{"formula": "Sc2AsSb", "sg": "Fd-3m", "xc": "DFT-LDA", "remark": "doubtful: it includes the strain energy of another functional's geometry", "energy relative to the P4/mmm order [meV/atom]": -50.83}
{"formula": "HfPd6Al", "sg": "Amm2", "xc": "mBEEF", "remark": "doubtful: it includes the strain energy of another functional's geometry", "energy relative to the P4/mmm order [meV/atom]": 10.66}
{"formula": "CaSnS2", "sg": "Imma", "xc": "GGA-PBEsol", "energy relative to the P4/mmm order [meV/atom]": 25.36}
{"formula": "HfZrAg", "sg": "P4/nmm", "xc": "PET-MAD-S 1.6 (machine-learned potential)", "energy relative to the P4/mmm order [meV/atom]": -1.542}
{"formula": "Pd6AlSb", "sg": "Cmmm", "xc": "N12", "remark": "doubtful: it includes the strain energy of another functional's geometry", "energy relative to the P4/mmm order [meV/atom]": 6.253}
{"formula": "InGaSe2", "sg": "Imma", "xc": "r2SCAN-L", "remark": "doubtful: it includes the strain energy of another functional's geometry", "energy relative to the P4/mmm order [meV/atom]": -9.995}
{"formula": "Ir3CuAl4", "sg": "I4/mmm", "case": "I4/mmm ordered phase, 42% dissimilar pairs", "xc": "SevenNet-0 (machine-learned potential)", "energy relative to the P4/mmm order [meV/atom]": -6.334}
{"formula": "FrCsPtH2", "sg": "P4/nmm", "xc": "HSE", "energy relative to the P4/mmm order [meV/atom]": -0.597}
{"formula": "Sr4TeSe3", "sg": "I4/mmm", "xc": "AM05", "remark": "doubtful: it includes the strain energy of another functional's geometry", "energy relative to the P4/mmm order [meV/atom]": 2.367}
{"formula": "Zr3RuZn2", "sg": "I4/mmm", "case": "I4/mmm ordered phase, 67% dissimilar pairs", "xc": "AM05", "remark": "doubtful: it includes the strain energy of another functional's geometry", "energy relative to the P4/mmm order [meV/atom]": 41.42}